DFT results

A Zn atom (bonded to 5 O; to 4 O without the defect; 3.72 Å from the defect) at an O vacancy (charge +2; the missing O was bonded to 4 Zn; nearest metals Zn at 1.6 Å, Zn at 1.9 Å, Zn at 2.2 Å, Zn at 2.5 Å and Zn at 3.1 Å) in Ga-Zn-O in the amorphous phase (Ga:Zn at. ratio 1:5) was studied in r2SCAN (remark: not checked against measurements; a learned potential made the glass; includes a lasting rearrangement of the glass; without the cell's charged background, about 0.2 eV higher per unit of positive charge; with the core hole its sign may differ), where its Zn 1s binding energy shift without final-state effects, relative to the Zn average in the defect-free film equals -0.31 eV and its initial-state Zn 1s core-level binding energy shift relative to the same atom in the defect-free structure equals 0.11 eV.